{"formula": "Nb2V9SiB6", "sg": "P4/mcc, tetragonal", "xc": "r²SCAN", "bulk modulus K [GPa]": 241}
{"formula": "Co3B7O13I", "sg": "R3c", "xc": "r²SCAN+U", "bulk modulus K [GPa]": 155}